Computed values

Compound & Space group & System & Functional & Remark & Result \\
\hline
Ge vacancy near the interface of SiO2 on relaxed Si0.75Ge0.25(001) & - & 7.9 Å into the Si0.75Ge0.25 from interface 1, at a site bonded to 1 Ge + 3 Si & DFT-HSE06 & one site in one model; one charge is only metastable; this method missed its lab check & E_T,vert(+2→+1) − E_V(Si0.75Ge0.25) -0.18 eV; Franck-Condon shift in the final state of the +2 → +1 charge transition 0.15 eV; E_T,vert(+1→+2) − E_V(Si0.75Ge0.25) -0.49 eV; Franck-Condon shift in the final state of the +1 → +2 charge transition 0.17 eV; configuration-coordinate difference ΔQ between the +2 and +1 charge states 3.0 amu^½ Å \\
I adsorbed on clean Cu(100), coverage 11.8 nm⁻² & - & removal of one surface atom as CuI(g), 1.01 nm² cell & RPBE//r2SCAN+rVV10 & not checked against measurements; a rebuilt layer, which a real surface needn't reach; an upper bound; r2SCAN+rVV10's magnetism here may be an artefact & lowest-energy removal cost among the sites examined, any ligands taken off the surface 1.39 eV \\
amorphous InGaZnO4 & - & O atom (bonded to 1 In, 1 Ga and 1 Zn; 2.70 Å from the defect) at an O vacancy holding one H (charge +1; as H on metal; the missing O was bonded to 2 Ga and 1 Zn; nearest metals Zn at 2.2 Å, Ga at 2.2 Å, Ga at 2.4 Å, Zn at 2.8 Å and Ga at 3.2 Å) & HSE06 on r2SCAN geometries & such values missed their lab check; a learned potential made the glass & ¹⁷O quadrupole coupling constant (C_Q) 4.55 MHz \\
bare Cu(111) versus amorphous SiO2 with 4.1 OH per nm² & - & initial uptake of (cyclopentadienyl)tris(dimethylamido)hafnium after the inhibitor diethyl sulfide (100 Pa; a layer with a one-molecule gap in each cell wherever it stays), precursor at 10 Pa & transition-state theory on optB88-vdW//r2SCAN+rVV10 (no better than guessing on published processes) & r2SCAN+rVV10 missed its lab check on sticking probabilities; first steps on ideal surfaces, not a film's selectivity; one patch of a glass that a learned potential made; the slab has a lower form; this approach missed its lab check on selectivity; uptake on Cu(111) is rough & log10 of the Cu(111)/SiO2 uptake rate ratio at 150 °C -0.1; log10 of the Cu(111)/SiO2 uptake rate ratio at 250 °C -0.8; log10 of the Cu(111)/SiO2 uptake rate ratio at 350 °C -1.6 \\
product-side complex on the gas-phase ligand-exchange pathway from InCl3 + AlH3 to InHCl2 + AlH2Cl & - & singlet & ωB97X-D3(BJ) & - & d(In–Cl) for the bond broken by the reaction 4.14 Å; In–Cl Mayer BO (bond cleaved in the reaction) 0.00; d(Al–H) for the bond broken by the reaction 4.06 Å; Al–H Mayer BO (bond cleaved in the reaction) 0.00; In–H distance (bond formed in the reaction) 1.69 Å; Mayer bond index of the In-H bond that the reaction creates 0.96 \\
electron-induced loss of a singly charged bromine cation from gas-phase ReBr4 leaving neutral ReBr3 and 2 free electrons & - & - & r2SCAN-D4//ωB97X-D3(BJ) & not checked against measurements & 0 K thermochemical limit for the reaction 14.75 eV \\
Si (silicon) & No. 227 & knocked-on silicon atom, bonded to 4 Si, 144-atom cell at 0 K, kicked along [0.77 -1 0.16], 43° from pointing at a bonded neighbour, on a line that passes 0.7 Å from the Si atom 3.8 Å ahead & r2SCAN molecular dynamics & not checked against measurements; may be too low, as the damage wasn't relaxed; from the kinematics of one head-on collision with a free atom & minimum incident Xe ion energy to transfer the threshold displacement energy (any surviving defect) 23.6 eV; electron beam energy threshold for any lasting displacement damage 153 keV \\
bare W(100) & - & one impact of a neutral 15 eV He atom, incident along the normal, on a line that passes 1.19 Å from W at the top and 1.11 Å from W 1.5 Å below the top, slab at 0 K, depths below the host's highest atom, negative above it & r2SCAN molecular dynamics & one trajectory, not a mean & distance from the projectile to the nearest atom at 0.5 fs 3.48 Å; distance from the projectile to the nearest atom at 2.9 fs 2.88 Å; distance from the projectile to the nearest atom at 5.3 fs 2.30 Å; distance from the projectile to the nearest atom at 7.8 fs 1.78 Å; distance from the projectile to the nearest atom at 10.4 fs 1.39 Å; distance from the projectile to the nearest atom at 13.5 fs 1.49 Å \\
alpha-Al2O3 & R-3c & Zr on Al's site, charge +1, no free-carrier scattering, 1e20 defects/cm³ & HSE06 (partly with r2SCAN force constants) + T-matrix and Boltzmann transport & the same calculation in r2SCAN missed its lab check on dopants that give free carriers; the defect's scattering is probably a little low & average inverse relaxation time for phonon-defect scattering at 2 THz (force-constant change ΔK only) 0.47 ns⁻¹; average inverse relaxation time for phonon-defect scattering at 3 THz (force-constant change ΔK only) 2.7 ns⁻¹; average inverse relaxation time for phonon-defect scattering at 4 THz (force-constant change ΔK only) 11 ns⁻¹; average inverse relaxation time for phonon-defect scattering at 6 THz (force-constant change ΔK only) 140 ns⁻¹; average inverse relaxation time for phonon-defect scattering at 8 THz (force-constant change ΔK only) 120 ns⁻¹; average inverse relaxation time for phonon-defect scattering at 12 THz (force-constant change ΔK only) 120 ns⁻¹ \\
amorphous In-Ga-O with In:Ga = 1:2 & - & O atom (of those within 4 Å) whose 1s level changes most at interstitial H (charge -1) & r2SCAN ΔSCF & not checked against measurements; a learned potential made the glass; some sites include a lasting rearrangement of the glass; most sites probably have a lower form & O 1s XPS BE shift variability between sites (1 SD, n = 8) 0.55 eV \\
the reaction AlH(CH3)2Cl* + Ir(CO)3* → Al(CH3)2Cl* + IrH(CO)3* on Al/Ir-terminated IrAl(110) & - & - & rev-vdW-DF2 & - & aluminum-hydrogen distance in the activated complex (bond being broken) 2.76 Å; transition-state H–Ir distance for the bond being formed 1.77 Å; abs(ν_imag) at the TS, rigid slab 232 cm⁻¹; net Bader charge of the adsorbate at the transition state -0.59 e; zero-point energy correction to the forward activation energy -0.07 eV \\
single Hf atom on freestanding pristine monolayer PtSe2 in the 1T phase & - & - & rev-vdW-DF2 on r2SCAN+rVV10 geometries & the same calculation in r2SCAN+rVV10 missed its lab check; may not be converged & energy of the transition state for crossing the sheet, with the free atom as zero -6.17 eV \\
gas-phase reaction ZnH(NEtMe) → Zn + HNEtMe & - & - & transition-state theory on PBE0-D3(BJ) & not checked against measurements & log10 of the first-order rate coefficient at the high-pressure limit, in s⁻¹, at 200 °C -12.8; log10 of the first-order rate coefficient at the high-pressure limit, in s⁻¹, at 300 °C -8.2; log10 of the first-order rate coefficient at the high-pressure limit, in s⁻¹, at 400 °C -5.0 \\
4H-silicon carbide & No. 186 & substitutional cadmium on the silicon site (Cd(Si)), on the 2b site with 4 C neighbours at a mean 1.89 Å & G0W0 from r2SCAN + r2SCAN relaxation energies & the host's gap may be too narrow; not converged with the cell's size; not checked against measurements & ε(-1/-2) − E_v 1.56 eV \\
polar orthorhombic (Pca21) HfO2 with Sr on 3.12% of the cation sites and compensating vacancies on 1.56% of the O sites & - & (001) film at -3% biaxial strain, one quasi-random Hf31SrO63 cell, single domain, axis 1 the long one and 3 along the polarization as counted from fluorite & DFT (LDA) & not checked against measurements & C44 97 GPa; C55 106 GPa; C66 149 GPa \\
amorphous In-Ga-O with In:Ga = 3:1 & - & Ga atom (neighbours O at 1.80, 1.85 and 1.88 Å; H at 1.58 Å; nearest metal In at 2.99 Å; 1.58 Å from the defect) at an O vacancy holding one H (charge -1; as H on metal; the missing O was bonded to 1 In and 2 Ga; nearest metals Ga at 1.8 Å, In at 2.0 Å, Ga at 2.7 Å, Ga at 3.0 Å and Ga at 3.5 Å) & LAK on r2SCAN geometries & such values missed their lab check; a learned potential made the glass; it may ionize in a larger cell; metals trap two of the electrons, and in HSE06 such forms are almost never as stable as charge +1 & ⁷¹Ga quadrupolar coupling constant C_Q 14.6 MHz; asymmetry parameter η of the electric field gradient tensor 0.65 \\
SiMe3(NMe2) adsorbed on amorphous SiO2 with 4.1 F per nm² & - & coverage 0.69 per nm², intact & HSE06-D3//r2SCAN+rVV10 & not checked against measurements; one small patch, and a learned potential made the glass; the surface is metastable, as it has a lower form & adsorption energy E_ads (negative = exothermic) -0.75 eV \\
HfCp2Cl2 adsorbed on hydroxylated monoclinic HfO2(-111), with 2.3 terminal OH and 2.3 bridging OH per nm² & - & coverage 0.76 per nm², intact & RPBE-D3//r2SCAN+rVV10 & not checked against measurements & adsorption energy E_ads (negative = exothermic) -1.30 eV \\
clean rutile-TiO2(110) slab & - & surface Ti atom (bonded to 6 O; 1.1 Å below the surface's top heavy atom; one of 6 alike) & r2SCAN ΔSCF on r2SCAN+rVV10 geometries & less sure for a transition metal in a compound & Ti 2p3/2 chemical shift referenced to the substrate's own Ti 2p3/2 line -0.54 eV; initial-state term of ΔE_B(Ti 2p3/2) relative to the substrate line -0.75 eV; core-hole screening contribution to the Ti 2p3/2 BE shift relative to the substrate signal 0.21 eV \\
La,Al-codoped polar orthorhombic (Pca2_1) ZrO2 with La on 3.12% and Al on 3.12% of the cation sites and compensating vacancies on 1.56% of the O sites & - & stress-free, one quasi-random Zr30LaAlO63 cell & DFT (LDA) & not checked against measurements & direction-averaged optical permittivity 5.45 \\
Hf(MeCp)2Me(OMe) adsorbed on Ru(0001), with a full layer of H in fcc hollows & - & coverage 0.63 per nm², intact & r2SCAN+rVV10 & - & surface deformation energy 0.01 eV; adsorbate distortion energy 0.03 eV; adsorbate-surface interaction energy E_int at the adsorbed geometry -0.90 eV; E_ads,nl (nonlocal dispersion part of the adsorption energy) -0.74 eV \\
MeSH adsorbed on bare α-MoO3(010) & - & coverage 0.77 per nm², intact & r2SCAN+rVV10 & the gap nearly closes, so it's sensitive to the cell and method & surface deformation energy 0.01 eV; adsorbate distortion energy 0.00 eV; adsorbate-surface interaction energy E_int at the adsorbed geometry -0.35 eV; E_ads,nl (nonlocal dispersion part of the adsorption energy) -0.17 eV; ZPE change on adsorption 0.03 eV; top harmonic vibrational wavenumber of the adsorbate 3153 cm⁻¹ \\
interstitial Co in a-SiN:H with 20 at.% H & - & charge +2, Fermi level at mid-gap, mean over cells' lowest sites & DFT-r2SCAN & not checked against measurements; the glass is a bond-switching model; the glass settled further in some cells; the guest binds to a flaw of the glass in some cells & heat of solution relative to bulk Co 3.10 eV; incorporation energy relative to an isolated Co atom -1.53 eV \\
amorphous In-Ga-Zn oxide (In:Ga:Zn = 1:4:1) & - & O atom (bonded to 1 In and 2 Ga; 3.16 Å from the defect) at an O vacancy holding one H (charge +1; as H on metal; the missing O was bonded to 3 Ga; nearest metals Ga at 1.8 Å, Ga at 2.0 Å, Ga at 2.2 Å, Ga at 3.1 Å and Zn at 3.1 Å) & HSE06 on r2SCAN geometries & such values missed their lab check; a learned potential made the glass & ¹⁷O quadrupole coupling constant (C_Q) 6.06 MHz \\
aluminum-doped o-HfO2 (Pbcn), dopant content 6.25% of cation sites, compensating oxygen-vacancy content 1.56% of oxygen sites & - & clamped to the polar phase's (001) plane at -2% biaxial strain, in its own lowest orientation, one quasi-random Hf30Al2O63 cell & r2SCAN+rVV10 & not checked against measurements & total energy relative to the ferroelectric orthorhombic (Pca2_1) film 18.9 meV per formula unit \\
LiNi2Sn & Fm-3m & - & RPBE & not checked against measurements; the lattice has imaginary phonons at 295 K in one or more functionals & spin-summed Fermi surface area 40.2 Å⁻²; average carrier speed at the Fermi level 5.83 ×10⁵ m/s; density of states at the Fermi level 0.633 states/(eV atom) \\
OH adsorbed on Al-terminated θ-CuAl2(001) & - & 1.46 nm² cell & optB88-vdW//rev-vdW-DF2 & not checked against measurements; the surface itself rearranges; lies above a mixture of thinner and denser layers in rev-vdW-DF2 & mean formation energy per adsorbate at 5.5 per nm², against H2O(g) and H2(g) -1.61 eV; mean formation energy per adsorbate at 8.2 per nm², against H2O(g) and H2(g) -1.71 eV \\
CH3N(CH3)CH2CHNCH3/CoSi2(111) (Si-terminated) & - & - & RPBE//rev-vdW-DF2 & the same calculation in rev-vdW-DF2 missed its lab check & E_ads (negative if bound) -0.35 eV; E_f [CH4(g)/NH3(g)/H2(g) reference] 6.61 eV \\
CuAu-I GaAlAs2 & - & substitutional hydrogen on the arsenic site (H(As)), an ordered alloy & r2SCAN with HSE06 band edges & - & ZPL position for electron capture by a center of charge +2 1.06 eV; reorganization energy for electron capture by the q = +2 defect 0.39 eV; mean phonon energy of the q → q − 1 electron-capture transition with q = +2 29 meV; Huang–Rhys factor S (lower bound, electron capture, q = +2) 13.6; classical ΔE_b for nonradiative electron capture at charge +2 0.29 eV; luminescence band width at 300 K for capture of an electron by the defect with charge +2 0.35 eV \\
gaseous WF5(OtBu) & - & name: (tert-butoxo)pentafluorotungsten & PBE0-D3(BJ)//ωB97X-D3(BJ) & not checked against measurements; the ion is at best metastable & adiabatic ionisation energy 10.30 eV \\
bare Mo(110) & - & N atom (bonded to 3 Mo of the surface) of adsorbed atomic N, coverage 0.89 per nm² & RPBE ΔSCF on r2SCAN+rVV10 geometries & - & N 1s XPS peak position on a Fermi-referenced binding-energy scale calibrated with one measured line 396.45 eV \\
an O vacancy with added H near the interface of amorphous Al2O3 on amorphous In3GaZn2O8 & - & 0.4 Å into the amorphous In3GaZn2O8 from interface 1 & DFT-r2SCAN & one site in one model; one charge is only metastable; the glass itself may hold the carrier; the passivant doesn't stay bonded at the defect; its depth differs with its charge; the same calculation in HSE06 missed its lab check & ε(+3/+1) − E_VBM, a-In3GaZn2O8 1.70 eV \\